Computed values

According to DFT (PBE), an ultrathin sheet of WSSe (remark: doubtful) has an ionization energy of 5.03 eV.
At the DFT-LDA level, a sheet of In5GaS6 (on the lattice of In5GaSe6) (remark: doubtful) shows an ionization energy of 6.31 eV.
According to HSEsol, an ultrathin sheet of Sn2Ge2SSe3 (remark: doubtful) has an ionization energy of 4.50 eV.
At the r2SCAN meta-GGA level, a sheet of MgI2 shows an ionization energy of 6.69 eV.
According to DFT-LDA, a sheet of HfSeTe (remark: doubtful) has an ionization energy of 5.52 eV.
At the revPBE+D3(BJ) level, an ultrathin sheet of Sb2S3 (biaxial strain ε_∥ = +1.6%) shows an ionization energy of 5.75 eV.
According to HSEsol, an ultrathin sheet of CdF2 has an ionization energy of 10.40 eV.
At the DFT-LDA level, an ultrathin sheet of ordered GaTe0.5Se0.5 (remark: doubtful) shows an ionization energy of 5.40 eV.
According to DFT-LDA, an ultrathin sheet of AlBN2 has an ionization energy of 5.63 eV.
According to DFT-LDA, a sheet of GeSe (+6% uniaxial strain along a shortest lattice vector, other dimensions held) has an ionization energy of 4.82 eV.
At the HSE06@PBE level, a sheet of GeSb2Se2Te2 (+1.5% uniaxial strain along a shortest lattice vector) (remark: doubtful) shows an ionization energy of 6.19 eV.
According to PW91, a sheet of PtSe2 (on the lattice of PtS2) has an ionization energy of 5.35 eV.